DFT results

Task: estimate the r²SCAN result for orthorhombic AgGe2SiP4 (space group Fmm2).
Answer: D(E_F) 0.17 per eV per atom